## the gas-phase dissociative ionization e⁻ + Cu(CO)3 → Cu(CO)2⁺ + CO + 2 e⁻
B2GP-PLYP-D3(BJ)//ωB97X-D3(BJ) results
remark: not checked against measurements
0 K thermochemical threshold energy: 7.05 eV